How well do first-principles methods describe KNbO3 (Pm-3m)?

C12: measured: 80 GPa (cubic, high-temperature cubic phase) | calculated: PBE0 85.7 GPa; optB88-vdW 75 GPa; HSE06 85.4 GPa; MS2 78.1 GPa; LDA 79.91 GPa; r²SCAN 80.8 GPa; PBEsol 76.63 GPa; r2SCAN+rVV10 81.7 GPa; MACE-MPA-0 (machine-learned potential) 70.38 GPa; revPBE 70.1 GPa; PBE 72.12 GPa; revTPSS 72.9 GPa; revPBE+D3 69.6 GPa; vdW-DF-cx 71.84 GPa